Simulation summary

Calculations on ZnSnSbAs (Cc, monoclinic) with r²SCAN+rVV10 yield a net spin moment of 0.00 μB/atom.

Calculations on Ni₃Pt₄Ga (I4/mmm, tetragonal) with DFT (LDA) (remark: the magnetic order is undecided) yield a net spin moment of 0.23 μB/atom.

Calculations on Ag8Cu8Zn8RhSn7Se32 (C2) with r²SCAN+rVV10 yield a net spin moment of 0.00 μB/atom.

With r²SCAN+rVV10, we obtain for SrCu2Ga (R-3m) a net spin moment of 0.00 μB/atom.